clean W(110) surface, band of the symmetric W-O stretch of O bonded to C and two W (mixed with the Mo-C stretch of C bonded to Mo and O; 2 modes per cell) at the reacting site after the step Mo(CO)6 → Mo(CO)5* + CO*, simulation cell of 1.1 nm² by rev-vdW-DF2 (remark: such values missed their lab check in r2SCAN+rVV10; the product may have lower forms) -> mean harmonic wavenumber weighted by IR intensity 413 cm^-1
reactant complex of the gas-phase abstraction Sc(Me-amd)Cp2 + OH → Sc(CH3NC(CH3)NCH2)Cp2 + H2O, doublet; Me-amd: N,N'-dimethylacetamidinate by ωB97M-V//ωB97X-D3(BJ) (remark: not checked against measurements) -> relative enthalpy at 298 K (vs. separated reactants) -137.9 kJ/mol
third first-order saddle point in the H$_{2}$O$_{2}$-driven aqueous oxidation of the In-As bond of the InAs cluster model In(OH)$_{2}$(H$_{2}$O)-AsH$_{2}$, 1 further explicit water, etchant at 1 mol/L, multistep oxidation; at this point: In-As breaks by ωB97M-V/SMD//B3LYP-D4 -> In-As Wiberg bond order (bond to the leaving group) 0.23, intrinsic atomic orbital (IAO) charge on the In center 1.51 e, IAO partial charge of the leaving arsenic atom 0.64 e
silica, recoiling Si atom, α-quartz form, 0 K, 180-atom system, one knock-on event transferring 35.7 eV in the [-0.06 -0.94 1 0.29] direction to an atom with 4 bonded O neighbours, aimed 48° away from one, initial line of flight missing the O site 1.1 Å ahead by 1.2 Å by RPBE on r2SCAN geometries (remark: not checked against measurements) -> maximum potential energy along the trajectory relative to the perfect crystal 27.28 eV
diamond cubic silicon [Fd$\bar{3}$m], S substitutional adjacent to an Au substitutional ($\mathrm{S_{Si}}$–$\mathrm{Au_{Si}}$), net magnetization 1 μB (q = 0), 0 μB (q = -1) by HSE06 -> ΔQ (0/-1) 2.24 amu^½ Å, ΔR$_{max}$ between charge states 0 and -1 0.12 angstrom
amorphous oxide with a metal composition of In:Ga:Zn = 2:1:3, H atom (of a hydroxyl; nearest O at 1.010 and 1.49 Å; its O has Zn at 2.00 Å (which has 4 O), In at 2.16 Å (6 O), In at 2.29 Å (5 O)) at interstitial H (charge -1; as a hydroxyl; nearest metals Zn at 2.5 Å, Zn at 2.6 Å, Zn at 2.6 Å, Ga at 2.7 Å and In at 2.7 Å) by HSE06 on r2SCAN geometries (remark: such values missed their lab check, which had only other elements; a learned potential made the glass; it may ionize in a larger cell; metals trap two of the electrons, and in HSE06 such forms are almost never as stable as charge +1) -> ²H quadrupole coupling constant C_Q 0.170 MHz, η$_{Q}$ 0.01
reaction CH$_{2}$CH* → CH$_{2}$C* + H* on Al-terminated D023-ZrAl$_{3}$(110) by harmonic transition-state theory on RPBE//rev-vdW-DF2 -> log10(k$_{1}$/s⁻¹), forward step, T = 200 °C 3.7, log10(k$_{1}$/s⁻¹), forward step, T = 300 °C 5.3, log10(k$_{1}$/s⁻¹), forward step, T = 400 °C 6.4, common logarithm of the rate constant of the back reaction in s⁻¹ per site, at 300 °C and unit coverages 7.3
aqueous reaction [Ce(C$_{10}$H$_{12}$N$_{2}$O$_{8}$)(H$_{2}$O)$_{2}$]⁻ → [Ce(C$_{10}$H$_{12}$N$_{2}$O$_{8}$)(OH)]²⁻ + H$_{2}$O + H⁺, ligand, in any protonation state: ethylenediaminetetraacetate by r2SCAN-D4/SMD//B3LYP-D4 with 12 explicit outer waters (remark: the same calculation in ωB97M-V/SMD missed its lab check; the method's mean absolute error on like measurements is 2.6 log units; Ce's f orbital was held fixed, which can move it by several kJ/mol) -> negative base-10 logarithm of the acid dissociation constant at 25 °C 9.6
4H-SiC [P63mc], S on C's site next to a vacancy of Si, 4H polytype, charge 0, spin 1, on the hexagonal site of C and the hexagonal site of Si, about Cs symmetry, nucleus: Si with 4 C at 1.83 to 1.91 Å, 1.83 Å from the atom with the most spin, mean of 2 alike, the lower in isotropic coupling's size of 2 such by DD-PBE0 on HSE06 geometries -> Voronoi atomic spin population ρ 0.010 electrons
amorphous In-Ga-O with In:Ga = 1:5, Ga atom (with a share of the trapped electrons; neighbours O at 1.94, 1.99 and 2.13 Å; nearest metal Ga at 2.92 Å; 1.89 Å from the defect) at an O vacancy (charge 0; the missing O was bonded to 3 Ga; nearest metals Ga at 1.9 Å, Ga at 2.2 Å, Ga at 2.4 Å, Ga at 2.6 Å and Ga at 3.9 Å) by r2SCAN ΔSCF (remark: not checked against measurements; a learned potential made the glass) -> Ga 2p BE shift vs. mean Ga BE of the defect-free film -1.31 eV
Si-H bond of Si(SiH$_{3}$)F$_{2}$-H, a model cluster for silicon, oxidized by aqueous H$_{2}$O$_{2}$ in the presence of HF, 3 additional explicit water molecules, 1 M preassociated etchant, stepwise oxidation by r2SCAN-D4/SMD//B3LYP-D4 (remark: this method missed its lab check) -> G$_{rel}$ of the reactant complex (RC) at 25 °C, with the infinitely separated reactants set to zero 19.1 kJ/mol, G$_{rel}$ of the intermediate (adduct, 25 °C, separated reactants as reference) 23.7 kJ/mol, relative Gibbs energy of TS2 at 25 °C (forming H-O, breaking Si-H and O-O, transferring H, separated reactants = 0) 39.3 kJ/mol, G(product complex) − G(separated reactants) at 25 °C -458.1 kJ/mol
molybdenite (molybdenum disulfide) [P6$_{3}$/mmc], H interstitial adjacent to a Se dopant on a S site ($\mathrm{H_{i}}$–$\mathrm{Se_{S}}$), 2H polytype, at the measured lattice, charge -1, Cs symmetry, local vibrational mode: the highest of 3, mainly a stretch of S-H by r2SCAN (remark: rough, as the stretch pulls hard on its neighbours) -> H→D isotope shift of the defect's harmonic vibrational frequency -505.8 cm^-1, harmonic H/D frequency ratio with the defect's H replaced by D 1.398, vibrational isotope shift Δν in the harmonic approximation with one S lying 1.44 Å from the defect's H changed from ³²S to ³⁴S -1.1 cm^-1
intermetallic Os$_{2}$Al$_{3}$ [I4/mmm], free-standing 0.67 nm thick (101) film, atomic layers: 11, termination: Al on both faces, as-cut spacing to next Al layer: 0.59 Å, temperature: 300 K, transport direction: [1$\bar{1}$$\bar{1}$] by r2SCAN (remark: not checked against measurements) -> ballistic-limit G/W 3.58 G₀/nm, ballistic conductance per unit cross-sectional area 0.415 ×10¹⁵ S/m², conductance per unit cross section relative to bulk in the ballistic limit 1.38, conductivity relative to bulk at the same constant relaxation time 1.30
Au segregant at the Ti-terminated Ru(0001)/TiN(111) coincidence interface, one solute per 1.01 nm² of interface, lattice-matched at 16:13 surface cells with a 13.9° twist, mismatch strain of 0.3% and 0.3% taken up by TiN by r2SCAN (remark: not checked against measurements; an idealized interface, with no sites tried inside the TiN) -> impurity segregation energy from substitutional solution in bulk ruthenium, energetically most favourable site (negative if bound) -0.94 eV
a single Al adatom on bare TaC(100), unreacted with the surface by RPBE (remark: the same calculation in r2SCAN+rVV10 missed its lab check) -> adatom binding energy E$_{b}$, free-atom reference (positive = bound) 2.65 eV
C [Fd-3m], N on C's site next to interstitial H, charge +1, C3v symmetry, local vibrational mode: the only one, mainly a stretch of N-H by r2SCAN (remark: rough, as the stretch pulls hard on its neighbours) -> wave number within the harmonic approximation 2599 cm^-1, harmonic wavenumber with deuterium substituted for the hydrogen atom of the defect 1866 cm^-1
SiO$_{2}$ on the basal planes of 4H-SiC, C atom (bonded to 3 Si at 1.79 to 1.80 Å; 2.3 Å from the defect's centre; 1.0 Å into the 4H-SiC from the interface at the Si face (0001) of 4H-SiC) at a Si vacancy with added 3 H (charge -1; 3.4 Å into the 4H-SiC from the interface at the Si face (0001) of 4H-SiC) in a stack by HSE06 (remark: one small model of the interface) -> q_C (IAO, ground state) -1.24 e
NiSi [Pnma], free-standing 1.28 nm thick (100) film, 20 atomic layers, both faces Si-terminated and cut 0.87 Å above the next Ni layer, with 5.4 N atoms/nm² adsorbed in an ordered layer on the top face by RPBE on rescaled r2SCAN geometries (remark: not checked against measurements; partly reconstructed from the ideal cut) -> E$_{ads}$ per N atom (vs. ½ N$_{2}$, negative = exothermic, ZPE excluded) 0.17 eV
monoclinic hafnium oxide, Cu interstitial adjacent to a Ca dopant on a Hf site ($\mathrm{Cu_{i}}$–$\mathrm{Ca_{Hf}}$), charge 0, spin 1/2, about C1 symmetry, nucleus: Cu with 4 O at 1.90 to 1.94 Å, 1 Ca at 2.52 Å and 1 Hf at 2.58 Å, part of the defect and with the most spin by HSE06 -> Voronoi atomic spin population ρ 0.653 electrons, net p-electron spin within the atom's projector augmented-wave sphere -0.005 electrons, N$_{d}$↑ − N$_{d}$↓ in the atom's PAW sphere 0.672 electrons
reaction Rh(EtCp)(chd)(g) + 9/2 CH3OH(g) → Rh(s) + 13/2 C2H4(g) + 9/2 HCHO(g), chd: 1,3-cyclohexadiene by ωB97M(2) with measured sublimation enthalpies (remark: the same calculation in ωB97M-V missed its lab check) -> reaction enthalpy at 298 K 6.45 eV
otherwise H-passivated Ge(001)-2×1 surface, reaction AsH2C(CH3)3(g) → AsHC(CH3)3* + H* (dissociative adsorption; AsHC(CH3)3 goes to the Ge atom and H to the Sn atom) at the two atoms of one dimer (bare Ge and bare Sn), surface supercell of 2.56 nm² by RPBE//r2SCAN+rVV10 (remark: not checked against measurements) -> adsorption energy before reaction, E(adsorbed) − E(separated) -0.26 eV, reaction energy relative to the separated reactants -0.40 eV
gas-phase formation of Re(CH$_{3}$O)Cl$_{4}$ and HCl from ReCl$_{5}$ and CH$_{3}$OH by protonolysis by PBE0-D3(BJ)//ωB97X-D3(BJ) (remark: the same calculation in ωB97M-V missed its lab check on activation energies; strong spin-orbit coupling is left out) -> 298 K activation enthalpy for the triplet channel measured from the separated-reactant asymptote -4.0 kJ/mol
amorphous Ga-Zn oxide (Ga:Zn = 1:5), Zn atom (bonded to 4 O at 1.95 to 2.05 Å), defect-free, quenched sample 4 by HSE06 on r2SCAN geometries (remark: such values missed their lab check; a learned potential made the glass) -> C_Q(⁶⁷Zn) -16.1 MHz
antipolar Pbca-HfO$_{2}$ with 6.25% of the host cations replaced by indium and 1.56% of the oxygen sites left vacant to compensate, ε$_{xx}$ = ε$_{yy}$ = 0% referred to the polar phase's (111) plane, this phase's own lowest-energy orientation, one SQS realization, Hf$_{30}$In$_{2}$O$_{63}$ by r2SCAN (remark: not checked against measurements) -> shortest pseudocubic lattice parameter 5.028 angstrom, intermediate edge length of the pseudocubic cell 5.062 angstrom, longest pseudocubic lattice parameter 5.240 angstrom